[DD-PBE0 on HSE06 geometries] β-N4Si3, Os replacing Si, charge +2, spin 1, about Cs symmetry, nucleus: Os with 4 N at 1.81 to 1.89 Å, part of the defect and with the most spin (remark: transition-metal guests' couplings missed their lab check; the ground state is unsure; much of the isotropic part may be the PAW potential's error; the PAW potential made test molecules' isotropic parts too large; the orbital term is left out, and may be large; the isotropic part lacks core polarization): isotropic part of the ¹⁸⁹Os hyperfine tensor = -267 MHz